First-principles data

Formula; Symmetry; System; Functional; Result; measured
A-type dieuropium trioxide; P-3m1, trigonal; (0001) face, 11.9 Å slab; PBE; vacuum work function 5.29 eV; Eu2O3 (phase not stated): work function 2.6 eV (apparent (Richardson) work function, thermionic emission)
alpha-gallium sesquioxide; R-3c, rhombohedral; (0001) face, 9.0 Å slab; HSE06@PBE; calculated minimum direct band gap 4.673 eV; bulk Ga2O3 (α (corundum), R-3c): smallest direct gap 5.3 eV
La2Ni2In; P4/mbm, tetragonal; (101) face, 6.9 Å slab; r2SCAN; vacuum work function 2.95 eV; -
SnPbSSe; R3m, rhombohedral; neutral Sn antisite on the Pb site, 28-atom supercell, referenced to the pure elements; PET-OMAD-S (machine-learned potential); formation energy 0.18 eV; -